First-principles data

strontium zirconium trioxide [R-3m, No. 166] by r²SCAN -> density 3.79 g/cm³, cohesive energy 6.48 eV/atom; vs measured: SrZrO3 (Pnma): density 5.48 g/cm³
Nb7S8 [P3m1, No. 156] by r²SCAN -> density 5.93 g/cm³, energy above competing phases 54 meV/atom, cohesive energy 5.75 eV/atom, states at Fermi level 0.56 per eV per atom
TaZrSc2N5 [P-1, No. 2] by r²SCAN -> density 6.40 g/cm³, energy above competing phases 33 meV/atom, cohesive energy 6.86 eV/atom
Zn2AlO6As [Pmn2_1, No. 31] by r2SCAN+rVV10 -> density 5.29 g/cm³, energy above competing phases 34 meV/atom, cohesive energy 4.74 eV/atom
Nd2Zr3N3 [C2/m] by r²SCAN -> density 7.28 g/cm³, energy above competing phases 65 meV/atom, states at Fermi level 0.54 per eV per atom
MoTi5C6 [C2/m, No. 12] by r²SCAN -> density 5.57 g/cm³, energy above competing phases 18 meV/atom, cohesive energy 7.08 eV/atom, states at Fermi level 0.31 per eV per atom
Nb2TaC3 [P6_3/mmc, No. 194] by r²SCAN -> density 9.89 g/cm³, energy above competing phases 30 meV/atom, cohesive energy 7.92 eV/atom, states at Fermi level 0.33 per eV per atom
V2FeO5 [P-1, No. 2] by r2SCAN+U -> density 4.05 g/cm³
palladium difluoride [P2_1/c, No. 14], no spin by r2SCAN+U -> density 5.50 g/cm³; vs measured: PdF2 (phase not stated): density 5.8 g/cm³ (293 K)
AcAs [Fm-3m, No. 225] by r2SCAN+rVV10 -> density 7.59 g/cm³, cohesive energy 5.23 eV/atom
K3TmP2O8 [P2_1/m, No. 11] by r²SCAN -> density 4.15 g/cm³, energy above competing phases -38 meV/atom
PdNi3Sb3 [P-3m1, No. 164] by r2SCAN+rVV10 -> density 9.08 g/cm³, energy above competing phases 62 meV/atom, cohesive energy 4.17 eV/atom, states at Fermi level 0.56 per eV per atom
Li3WO5H [P-1, No. 2] by r²SCAN -> density 5.03 g/cm³, energy above competing phases 9 meV/atom, cohesive energy 5.12 eV/atom
WNi2O6 [P-1, No. 2] by r2SCAN+U -> density 6.84 g/cm³, energy above competing phases 107 meV/atom, states at Fermi level 0.14 per eV per atom
Al2Ru3MnZr6O2 [R-3m, No. 166] by GGA-PBEsol -> density 7.78 g/cm³, energy above competing phases 8 meV/atom, states at Fermi level 0.64 per eV per atom
Na2FeIrO6 [R-3] by r2SCAN+U -> density 5.92 g/cm³, energy above competing phases 47 meV/atom, states at Fermi level 0.32 per eV per atom